Compound & Symmetry & System & Method & Result \\
\hline
Lu2Mo4O15 & P21/c & (010) surface & r2SCAN & adsorption energy of H2O on a metal or metalloid ion -1.42 eV; adsorption energy of NH3 on a metal or metalloid ion -1.47 eV; adsorption energy of H2O on a metal or metalloid ion less that of NH3 0.05 eV \\
orthorhombic Mg$_{4}$CN$_{4}$ & Pnma & - & r²SCAN, without spin-orbit coupling, over all directions & mean electron effective mass 0.45 m_e \\